First-principles data

Compound  Space group  System  Functional  Result  lab value
hexagonal intermetallic CoCu(10-10) surface  P6₃/mmc  film thickness 6.5 Å  GGA-PBE  net moment 0.8 μB/atom  -
WMo3Te8  P-6m2  neutral W-on-Mo antisite (site 2 of 2), 36-atom cell, from the pure elements  rVV10  defect formation energy 0.6 eV  -
zinc-blende ZnO  -  -  HSE06@PBE  calculated band gap 2.5 eV  band gap = 3.27 eV (zinc blende)
tetragonal ZrAgZnC₂ (zirconium silver zinc carbide)  I-4m2  (100) surface plane, film thickness 4.1 Å  GGA-PBE  mean distance to the nearest neighbour 2.053 Å; distance between the film's outermost nuclei 3.572 Å; shortest distance between two atoms 2.047 Å  -